First-principles data

Formula, System, Theory, Remark, Result
a Ge dangling bond (backed by three Ge) near the interface of GeO2 on Ge(001) (model 2), 2.3 Å into the Ge from interface 1, HSE, one site in one model; one charge is only metastable; this method failed its lab check on Si and SiC, "ε(+1/0) − E_VBM, Ge -0.24 eV; (+1/0) charge transition level below the CBM of Ge 0.90 eV; ε(+1/0) − E_VBM, a-GeO₂ 3.00 eV; (+1/0) charge transition level below the CBM of amorphous GeO₂ 2.19 eV; ε(0/-1) − E_VBM, Ge -0.02 eV; (0/-1) charge transition level below the CBM of Ge 0.68 eV"
nitrogen replacing a dangling-bond germanium atom back-bonded to three germanium atoms close to the Ge(001)–Al₂O₃ interface, "0.3 Å into the Ge from interface 1, the upper (001) face of Ge against Al2O3", TASK, one site in one model; the same calculation in HSE06 missed its lab check, "ε(0/-1) − E_VBM, Ge 0.65 eV"